Ni(001) on Al2O3(0001) (corundum structure) by r²SCAN+rVV10 -> spacing 1.76 Å
Ru(0001) coating on HfO₂(1̄11) (baddeleyite type) by r²SCAN+rVV10 -> spacing 1.89 Å